First-principles data

Formula  Symmetry  System  Functional  Remark  Result
monoclinic Re2Eu5O12  #12  -  r2SCAN meta-GGA  -  Eu 5d orbital occupancy per atom 1.1; normalized first moment of the occupied Eu 5d projected density of states about E_F -3.98 eV; Eu 4f orbital occupancy per atom 6.4; normalized first moment of the occupied Eu 4f projected density of states about E_F -0.93 eV; Re 5d orbital occupancy per atom 4.3; normalized first moment of the occupied Re 5d projected density of states about E_F -5.91 eV
hexagonal InAuV4C2  #187  -  r2SCAN meta-GGA  -  EFG V_zz (Au) -23.2 ×10²¹ V/m²; (V_xx − V_yy)/V_zz at the Au site 0.00; Au quadrupolar coupling constant C_Q (absolute value) 307 MHz; highest ν_NQR(Au) 154 MHz
BaSrMnS3  Cmcm  -  r²SCAN + spin-orbit coupling  -  Mn orbital magnetic moment (spin quantization axis along [140]) 0.007 μB; local orbital moment on Mn with [1 −0.03 0] as the spin quantisation axis 0.007 μB
rhombohedral PdIrCo2  #166  -  r²SCAN + spin-orbit coupling  -  magnetic anisotropy energy density 1.90 MJ/m³; magneto-crystalline anisotropy energy E_MCA 0.31 meV per magnetic atom; magnetic anisotropy field H_K 4.4 T; magnetic hardness parameter κ 1.42; upper bound on (BH)_max 235 kJ/m³
cubic LaAlO3(110)/rhombohedral GeSb2Te4(0001) stack  -  -  r²SCAN+rVV10 with HSE06 band edges  this method missed its lab check  ΔE_c (LaAlO3 relative to GeSb2Te4) 1.86 eV
ML WS2 covered by amorphous Nb0.8Ba0.2O2.2  -  -  r2SCAN meta-GGA  a learned potential made the glass; this method failed its lab check  dielectric layer mass density 4.110 g/cc; ε_inf (insulator) 3.652
tetragonal calcium carbide (CaC2)  #139  Al_C, at the chemical potential limit most favorable to the defect  r²SCAN with HSE06 band edges  further charges may be stable  formation energy for E_F in the middle of the band gap -1.07 eV
La4Ni3Au  Pmm2  197Au Mössbauer spectrum  r2SCAN meta-GGA  -  QS(Au) 2.61 mm/s; EFG V_zz (Au) 24.1 ×10²¹ V/m²; (V_xx − V_yy)/V_zz at the Au site 0.37